At the ωB97M-V/SMD//B3LYP-D4 level, the aqueous cleavage of the Si-N bond of Si(NH2)3-NH2 (a cluster model of silicon nitride) by water (3 further explicit waters, in pure water, associative path) (remark: this method missed its lab check; the change with temperature is unreliable; ωB97M-V's Si-N barriers are far below those from measured etch rates) shows a ΔG‡ at 80 °C (maximum rise in G from the reactants or any prior minimum) of 83.5 kJ mol⁻¹, a base-10 logarithm of the per-bond Eyring rate (s⁻¹) in neat water at 80 °C of 0.5, a ΔG‡ at 160 °C (maximum rise in G from the reactants or any prior minimum) of 96.4 kJ mol⁻¹ and a base-10 logarithm of the per-bond Eyring rate (s⁻¹) in neat water at 160 °C of 1.3. At the r²SCAN+rVV10 level, a free-standing (001) film of 3 cation layers cut from polar orthorhombic (Pca21) Hf0.5Zr0.5O2 (polar axis c, Hf and Zr in alternate planes, bare) (remark: not checked against measurements; includes the effect of the field from its faces' net charge; it may have no barrier to the lower form; only metastable) shows a slab energy in excess of the bulk crystal divided by the total area of both surfaces of 2.545 J/m^2, a total energy relative to the bulk m-phase (P21/c) of 1439.6 meV per cation and an E_rel with respect to the lowest minimum located for this film of 432 meV per cation. At the optB88-vdW//r²SCAN+rVV10 level, the reaction O-H* + RuO4 → O-RuO3(OH)* on hydroxylated wurtzite ZnO(0001), with 5.6 bridging OH per nm² (1.08 nm² cell) (remark: r2SCAN+rVV10 missed its lab check on barriers; a higher saddle may lie on the way; includes a rearrangement of the surface; the path was followed in a higher electronic state; the polar slab has an unscreened field) shows a reaction barrier from the adsorbed state of 0.38 eV. At the hybrid DFT (HSE06) level, a substitutional S impurity at the O site in monoclinic zirconium oxide (P21/c, No. 14) (O site surrounded by 3 Zr atoms averaging 2.09 Å away, m_tot(q = +6) = 0 μB, m_tot(q = +5) = 1 μB, q = +5 not in its ground-state configuration) (remark: it has rearranged away from the named sites; one charge is never the lowest (negative U); an unsure charge correction; the host also self-traps holes; such energies were too low in their lab check) shows a vertical emission energy for radiative capture of a hole by the defect in charge state +5 of 3.11 eV.